Compound  Symmetry  System  Theory  Volume per atom [Å^3/atom]
FeC₄O₄  Ibam, orthorhombic  -2% strain applied along the [100] axis  rev-vdW-DF2  14
UNi₅  F4̄3m, cubic  (001) biaxial strain, ε = +1%  r2SCAN  13
Hg₂SiTe₄  I4̄2m, tetragonal  -  PBEsol+D3(BJ)  31
Sc₄SnSe₃  Cmmm, orthorhombic  (010) biaxial strain, ε = -0.75%  r2SCAN  21
W4S2Te3Se3  Pm  -  LDA  21
Ca₂RuCuO₆  R3, rhombohedral  -  MACE-MPA-0 (machine-learned potential)  12
In₅CN₄  I4/m, tetragonal  (110) biaxial strain, ε = +0.75%  r2SCAN  13
MoRuAl  P6̄m2, hexagonal  -  HSE06  14